Simulation summary

crystal; symmetry; system; theory; remark; result; measured
orthorhombic Sn2GeSi; Pmm2; pressure: 1 GPa; mBEEF; -; density of states within about 0.2 eV of the Fermi level 0.025 states/eV per atom; -
MnPd2; C2/m; -; r2SCAN; not the ground state; "density of states within about 0.2 eV of the Fermi level 0.367 states/eV per atom; spin polarisation near the Fermi level -24.16 %; largest spin moment on one atom 4.259 μB"; MnPd2 (orthorhombic, Pnma): ordered moment = 4 μB (powder, for Mn, sample with 32 at% Mn, neutron diffraction)
monoclinic Pb3Se4; C2/m; -; rVV10; -; density of states within about 0.2 eV of the Fermi level 0.556 states/eV per atom; -
tetragonal Cu4ZrMg2Ge; P4/mmm; -; r2SCAN+SOC; -; density of states within about 0.2 eV of the Fermi level 0.361 states/eV per atom; -
cubic PdLiP; F-43m; -; SCAN; -; "density of states within about 0.2 eV of the Fermi level 0.502 states/eV per atom; mean Fermi velocity 7.487 10⁵ m/s"; -
tetragonal AlPdYSi2; I-4m2; -; r2SCAN; -; "density of states within about 0.2 eV of the Fermi level 0.299 states/eV per atom; Drude plasma energy (mean over directions) 3.112 eV; Drude plasma energy (in the basal plane) 2.918 eV; Drude plasma energy (along c) 3.466 eV; resistivity times mean free path, ρλ (mean over directions) 24.03 10⁻¹⁶ Ω m²; resistivity times mean free path, ρλ (in the basal plane) 27.76 10⁻¹⁶ Ω m²"; -
orthorhombic AlTi5; Cmmm; -; PBEsol; -; density of states within about 0.2 eV of the Fermi level 1.263 states/eV per atom; -
orthorhombic Ag2K; Imma; lattice parameters set to KIn2 values; HSE06; -; density of states within about 0.2 eV of the Fermi level 0.331 states/eV per atom; -
tetragonal Fe2LaGe2; I4/mmm; ε = +1.6% along [100], all other strain components zero; r2SCAN+SOC; -; density of states within about 0.2 eV of the Fermi level 0.669 states/eV per atom; -
Heusler MnCo2Sb; Fm-3m; -; revTPSS; -; "density of states within about 0.2 eV of the Fermi level 0.215 states/eV per atom; mean Fermi velocity 7.475 10⁵ m/s; spin polarisation near the Fermi level 98.17 %; largest spin moment on one atom 3.444 μB"; -
LaCuO3; R-3c; +1.2% uniaxial strain along [11-20]; WC; -; "density of states within about 0.2 eV of the Fermi level 0.275 states/eV per atom; energy relative to the unstrained cell 0.239 meV/atom; uniaxial stress, positive in tension 1.249 GPa"; -
D019 MoCo3; P63/mmc; -; PBEsol; -; "density of states within about 0.2 eV of the Fermi level 0.824 states/eV per atom; spin polarisation near the Fermi level -1.16 %; largest spin moment on one atom 0.311 μB"; -
tetragonal NiIrCaSi2; I-4m2; -; PBEsol; -; "density of states within about 0.2 eV of the Fermi level 0.544 states/eV per atom; shear modulus (Hill average) 67.01 GPa; Young's modulus (Hill average) 171.4 GPa; elastic constant C11 203.8 GPa; elastic constant C12 69.03 GPa; elastic constant C13 103.2 GPa"; -
tetragonal RhIr5; P4/mmm; -; LDA; -; density of states within about 0.2 eV of the Fermi level 0.920 states/eV per atom; -
Y3MoRu4; P4/mmm; -; HSE06; -; density of states within about 0.2 eV of the Fermi level 0.384 states/eV per atom; -
tetragonal PdMo2Nb3; P4/mmm; -; PBEsol; -; "density of states within about 0.2 eV of the Fermi level 0.889 states/eV per atom; shear modulus (Hill average) 63.32 GPa; Young's modulus (Hill average) 173.2 GPa; elastic constant C11 356.5 GPa; elastic constant C12 163.5 GPa; elastic constant C13 150.4 GPa"; -
trigonal Al3NiIrRu; P3m1; -; BLYP; -; density of states within about 0.2 eV of the Fermi level 0.495 states/eV per atom; -
rhombohedral In3BSbAs3; R3m; -; PBEsol; -; "density of states within about 0.2 eV of the Fermi level 0.034 states/eV per atom; shear modulus (Hill average) 30.35 GPa; Young's modulus (Hill average) 78.12 GPa; elastic constant C11 100.8 GPa; elastic constant C12 38.36 GPa; elastic constant C13 35.55 GPa"; -
Pt5SnP; P4/mmm; -; WC; -; density of states within about 0.2 eV of the Fermi level 0.364 states/eV per atom; -
tetragonal Ta4ON; I-4m2; lattice parameters set to Ta4CN values; AM05; -; density of states within about 0.2 eV of the Fermi level 0.447 states/eV per atom; -
rhombohedral Sb3Se2; R-3m; -1.2% equibiaxial strain in (0001); HSE06; -; "density of states within about 0.2 eV of the Fermi level 0.541 states/eV per atom; energy relative to the unstrained cell 1.425 meV/atom; mean in-plane stress, positive in tension -0.840 GPa"; -
tetragonal PbZnAg2Te4; I-4; -; r2SCAN; -; density of states within about 0.2 eV of the Fermi level 0.139 states/eV per atom; -
tetragonal ZnTi5; P4/mmm; -; vdW-DF-cx; -; density of states within about 0.2 eV of the Fermi level 1.443 states/eV per atom; -
tetragonal Au2RhSc; P4/mmm; -3% strain applied along the [110] axis; PBEsol; -; "density of states within about 0.2 eV of the Fermi level 0.121 states/eV per atom; uniaxial stress, positive in tension -7.049 GPa"; -